Calculated properties

When Y3ThFe8 [R3m, No. 160] is calculated with DFT-r2SCAN, the magnetic polarization (J = μ_0M) from r2SCAN is 0.88 T, the μ0H_a (r2SCAN, self-consistent) is -6.211 T, the (BH)max upper limit (r2SCAN, self-consistent) is 0 kJ/m³ and the magnetic hardness parameter κ (self-consistent r2SCAN) is 0.00.
When rhombohedral FeF3 [R-3c, No. 167] is calculated with DFT-r2SCAN, the magnetic polarization (J = μ_0M) from r2SCAN is 0.00 T.
We ran DFT-r2SCAN on B2 MnNi and found that its magnetic polarization (J = μ_0M) from r2SCAN is 2.25 T.
When Hf4Fe4Ge7 [I4/mmm, No. 139] is calculated with DFT-r2SCAN, the magnetic polarization (J = μ_0M) from r2SCAN is 0.00 T.